Simulation summary

Crystal & Symmetry & System & Method & Remark & Electron effective mass m* [mₑ] \\
\hline
YPbAsI2 & No. 187 & - & optB88-vdW & doubtful & 1.21 \\
Mg3Y2As4 & No. 215 & -0.75% biaxial strain parallel to (001) & LDA & - & 0.40 \\